Computed values

[r2SCAN] ScZnCsTe3 [Cmcm, #63], (010)-oriented surface: ionization energy = 2.30 eV
[r2SCAN] Rh5Os2Ta4Hf2Sb5Te2 [C2, #5], (001)-oriented surface: ionization energy = 4.09 eV
[r²SCAN+D4] AlMo3Si2ON8H3 [P3m1], (11-20) surface: ionization energy = 4.04 eV
[r2SCAN] Ga5Li3N6 [Cm, #8], (010)-oriented surface: ionization energy = 4.45 eV
[r2SCAN] double perovskite MoCaBa2O6, (110)-oriented surface: ionization energy = 5.12 eV
[r²SCAN+rVV10] ThCeO4 [I41/amd, #141], (112)-oriented surface: ionization energy = 6.34 eV
[r²SCAN+rVV10] CuAu-ordered In0.5Ga0.5Sb, (112)-oriented surface: ionization energy = 4.71 eV
[r²SCAN+rVV10] TiZnN2 [P21, #4], (101)-oriented surface: ionization energy = 4.98 eV
[r²SCAN+rVV10] Al2CsSbTe2 [P-4m2, #115], (001)-oriented surface: ionization energy = 1.76 eV
[r²SCAN+rVV10] PaO4B [Amm2, #38], (010)-oriented surface: ionization energy = 7.36 eV
[r²SCAN+rVV10] orthorhombic MgSiN2 [Pna21, #33], (100)-oriented surface: ionization energy = 4.94 eV
[r²SCAN+rVV10] AuBa2O3 [Immm, #71], (110)-oriented surface: ionization energy = 3.40 eV
[r2SCAN] SnBeZnGeN4 [Pc, #7], (010)-oriented surface: ionization energy = 5.16 eV
[r2SCAN] ZrO2 [R-3, #148], (11-20)-oriented surface: ionization energy = 6.51 eV
[r²SCAN+U+rVV10] CuBiO2 [C2/c, #15], (010)-oriented surface: ionization energy = 4.25 eV
[r2SCAN] BeBaO2 [R-3c, #167], (01-12)-oriented surface: ionization energy = 3.34 eV
[r²SCAN+rVV10] Pa3CsO8 [Cmcm, #63], (010)-oriented surface: ionization energy = 5.23 eV
[r²SCAN+rVV10] LaN [P4/nmm, #129], (100)-oriented surface: ionization energy = 3.02 eV
[r²SCAN+rVV10] Zr5N6F2 [R-3m], (0001) surface: ionization energy = 5.90 eV
[r²SCAN+rVV10] BSe [R-3m, #166], (0001)-oriented surface: ionization energy = 5.43 eV
[r²SCAN+rVV10] B3AsP2 [Cmc21, #36], (010)-oriented surface: ionization energy = 5.11 eV
[r²SCAN+U+rVV10] NiN2O6 [P21/c, #14], (110)-oriented surface: ionization energy = 7.93 eV
[r²SCAN+rVV10] ordered Na0.5Li1.5CdIn2S5 [P21, #4], (100)-oriented surface: ionization energy = 5.98 eV
[r2SCAN] TiB4O2N4 [P-1, #2], (001)-oriented surface: ionization energy = 6.07 eV
[r²SCAN+rVV10] Zn2BiLi3O6 [P3112, #151], (2-1-14)-oriented surface: ionization energy = 5.65 eV
[r²SCAN+rVV10] Bi3LiO8 [Immm, #71], (010)-oriented surface: ionization energy = 7.87 eV
[r2SCAN] Ni6Co2O9 [P-31m], (2-1-12) surface: ionization energy = 4.92 eV
[r2SCAN] HfZrO4 [I41/a], (114) surface: ionization energy = 7.20 eV
[r2SCAN] InHgKCs2TeS3 [P21/c, #14], (10-1)-oriented surface: ionization energy = 4.49 eV
[r2SCAN] La2(O2)3 [R-3c], (11-20) surface: ionization energy = 5.76 eV
[r2SCAN] ZrPbBa2O6 [R-3, #148], (01-12)-oriented surface: ionization energy = 4.49 eV
[r2SCAN] ordered Hg0.5Zn0.5O [R-3m, #166], (01-12)-oriented surface: ionization energy = 5.34 eV